Calculated properties

According to HSEsol, orthorhombic LaScSe<sub>3</sub> [Pnma, No. 62] has an energy of formation of -2.15 eV/atom.